Calculated properties

At the DFT (PBEsol) level, LaYFe2CSi2 (space group Cm) shows an aggregate compressional wave velocity VP of 5.824 km s⁻¹, a polycrystalline shear wave velocity of 3.359 km s⁻¹ and a Debye temperature (elastic) of 440.9 K.
According to PET-OMat-S (machine-learned potential), CoGe2 (space group Fm-3m) has an aggregate compressional wave velocity VP of 5.023 km s⁻¹, a polycrystalline shear wave velocity of 2.443 km s⁻¹ and a Debye temperature (elastic) of 330.9 K.
According to DFT (PBEsol), Mn6Rh5Pd (space group Cmmm) has an aggregate compressional wave velocity VP of 5.682 km s⁻¹, a polycrystalline shear wave velocity of 3.024 km s⁻¹ and a Debye temperature (elastic) of 422.0 K.
According to DFT (PBEsol), Zr4C2NO (space group Cmmm) has an aggregate compressional wave velocity VP of 7.982 km s⁻¹, a polycrystalline shear wave velocity of 4.726 km s⁻¹ and a Debye temperature (elastic) of 676.0 K.
According to DFT (PBEsol), Ca4Pt4Si3Ge (space group R3) has an aggregate compressional wave velocity VP of 3.891 km s⁻¹, a polycrystalline shear wave velocity of 1.490 km s⁻¹ and a Debye temperature (elastic) of 181.7 K.
According to DFT (PBEsol), CrPd2Au6 (space group C2/m) (remark: not the ground state) has an aggregate compressional wave velocity VP of 3.756 km s⁻¹, a polycrystalline shear wave velocity of 1.628 km s⁻¹ and a Debye temperature (elastic) of 216.8 K.
According to DFT (PBEsol), NbMoW12Al2 (space group C2/m) has an aggregate compressional wave velocity VP of 5.122 km s⁻¹, a polycrystalline shear wave velocity of 2.625 km s⁻¹ and a Debye temperature (elastic) of 350.2 K.
At the DFT (PBEsol) level, Sr4Mg2BiP3 (space group Cm) shows an aggregate compressional wave velocity VP of 4.349 km s⁻¹, a polycrystalline shear wave velocity of 2.520 km s⁻¹ and a Debye temperature (elastic) of 273.2 K.
At the DFT (r2SCAN) level, LaY3AgAu (space group I4/mmm) shows an aggregate compressional wave velocity VP of 3.450 km s⁻¹, a polycrystalline shear wave velocity of 1.879 km s⁻¹ and a Debye temperature (elastic) of 206.5 K.
According to DFT (PBEsol), MgCdZn4S2Se4 (space group P1) has an aggregate compressional wave velocity VP of 4.479 km s⁻¹, a polycrystalline shear wave velocity of 2.261 km s⁻¹ and a Debye temperature (elastic) of 266.6 K.
According to DFT (PBEsol), ordered Y2Fe2In0.5Ga0.5 (space group C2/m) has an aggregate compressional wave velocity VP of 4.696 km s⁻¹, a polycrystalline shear wave velocity of 2.497 km s⁻¹ and a Debye temperature (elastic) of 309.2 K.
At the DFT (PBEsol) level, HfCoPt2 (space group I4/mmm) shows an aggregate compressional wave velocity VP of 4.647 km s⁻¹, a polycrystalline shear wave velocity of 2.485 km s⁻¹ and a Debye temperature (elastic) of 335.6 K.
At the PET-OMat-S (machine-learned potential) level, LaYPdCu (space group F-43m) shows an aggregate compressional wave velocity VP of 3.694 km s⁻¹, a polycrystalline shear wave velocity of 1.708 km s⁻¹ and a Debye temperature (elastic) of 201.1 K.
According to DFT (PBEsol), Co2PtNi (space group I4/mmm) has an aggregate compressional wave velocity VP of 5.481 km s⁻¹, a polycrystalline shear wave velocity of 2.950 km s⁻¹ and a Debye temperature (elastic) of 431.8 K.
According to PET-MAD-S 1.6 (machine-learned potential), AlB3PSbAs2 (space group Cm) has an aggregate compressional wave velocity VP of 6.618 km s⁻¹, a polycrystalline shear wave velocity of 4.003 km s⁻¹ and a Debye temperature (elastic) of 518.2 K.
According to DFT (PBEsol), Au6Sn2BiSb3 (space group Amm2) has an aggregate compressional wave velocity VP of 3.119 km s⁻¹, a polycrystalline shear wave velocity of 1.298 km s⁻¹ and a Debye temperature (elastic) of 153.6 K.
According to DFT (PBEsol), ordered BaAl1.5Ga0.5Se4 (space group Pm) has an aggregate compressional wave velocity VP of 3.469 km s⁻¹, a polycrystalline shear wave velocity of 1.961 km s⁻¹ and a Debye temperature (elastic) of 213.3 K.
According to PET-OMat-S (machine-learned potential), Mn2Rh6B (space group Fm-3m) has an aggregate compressional wave velocity VP of 5.615 km s⁻¹, a polycrystalline shear wave velocity of 2.797 km s⁻¹ and a Debye temperature (elastic) of 394.6 K.
According to DFT (PBEsol), Sc2Fe4SiGeC2 (space group Amm2) has an aggregate compressional wave velocity VP of 7.091 km s⁻¹, a polycrystalline shear wave velocity of 3.639 km s⁻¹ and a Debye temperature (elastic) of 528.6 K.
According to DFT (PBEsol), VAu5 (space group P2/m) has an aggregate compressional wave velocity VP of 3.513 km s⁻¹, a polycrystalline shear wave velocity of 1.432 km s⁻¹ and a Debye temperature (elastic) of 189.1 K.
According to DFT (PBEsol), Mg2Y3ScPd6 (space group I4mm) has an aggregate compressional wave velocity VP of 4.480 km s⁻¹, a polycrystalline shear wave velocity of 2.162 km s⁻¹ and a Debye temperature (elastic) of 273.2 K.
At the MACE-MPA-0 (machine-learned potential) level, ZrRuNiIn (space group F-43m) shows an aggregate compressional wave velocity VP of 4.671 km s⁻¹, a polycrystalline shear wave velocity of 2.067 km s⁻¹ and a Debye temperature (elastic) of 272.2 K.
According to hybrid DFT (HSE06), ordered Ga0.25Al0.75As0.25P0.25Sb0.5 (space group Cm) has an aggregate compressional wave velocity VP of 5.381 km s⁻¹, a polycrystalline shear wave velocity of 3.102 km s⁻¹ and a Debye temperature (elastic) of 349.5 K.
At the DFT (PBEsol) level, Hf3Sc3Ru4Ga2 (space group I4/mmm) shows an aggregate compressional wave velocity VP of 5.041 km s⁻¹, a polycrystalline shear wave velocity of 2.783 km s⁻¹ and a Debye temperature (elastic) of 360.6 K.
At the DFT (PBEsol) level, RhCuAg7 (space group Imm2) shows an aggregate compressional wave velocity VP of 4.152 km s⁻¹, a polycrystalline shear wave velocity of 1.884 km s⁻¹ and a Debye temperature (elastic) of 252.5 K.
According to SevenNet-l3i5 (machine-learned potential), Na2LiCoH6 (space group Fm-3m) has an aggregate compressional wave velocity VP of 6.925 km s⁻¹, a polycrystalline shear wave velocity of 3.995 km s⁻¹ and a Debye temperature (elastic) of 640.7 K.
At the DFT (PBEsol) level, ordered Sr0.5Ca0.5B2C2 (space group I422) shows an aggregate compressional wave velocity VP of 9.004 km s⁻¹, a polycrystalline shear wave velocity of 5.421 km s⁻¹ and a Debye temperature (elastic) of 801.4 K.
According to DFT (PBEsol), Zr3RuLiZn (space group I4/mmm) has an aggregate compressional wave velocity VP of 5.047 km s⁻¹, a polycrystalline shear wave velocity of 2.632 km s⁻¹ and a Debye temperature (elastic) of 337.6 K.
At the DFT (PBEsol) level, RbKAuBr4 (space group Pmmm) shows an aggregate compressional wave velocity VP of 2.179 km s⁻¹, a polycrystalline shear wave velocity of 1.226 km s⁻¹ and a Debye temperature (elastic) of 124.3 K.
At the DFT (PBEsol) level, Cu4CoSnSiS7 (space group P1) (remark: not the ground state) shows an aggregate compressional wave velocity VP of 5.404 km s⁻¹, a polycrystalline shear wave velocity of 2.725 km s⁻¹ and a Debye temperature (elastic) of 347.4 K.
At the PET-OMAD-S (machine-learned potential) level, In2Al3GaAs4Sb2 (space group P1) shows an aggregate compressional wave velocity VP of 4.406 km s⁻¹, a polycrystalline shear wave velocity of 2.430 km s⁻¹ and a Debye temperature (elastic) of 270.6 K.
According to rigid-ion Morse (force field), cubic SrTiO3 has an aggregate compressional wave velocity VP of 7.676 km s⁻¹, a polycrystalline shear wave velocity of 4.368 km s⁻¹ and a Debye temperature (elastic) of 630.2 K. Measurements on SrTiO3 (Pm-3m) find a longitudinal speed of sound of 8.029 km/s (perovskite, 298 K, Hill average of single-crystal elastic constants, ultrasonic pulse), a transverse speed of sound of 4.78 km/s (perovskite structure, polycrystal) and a Debye temperature of 490 K.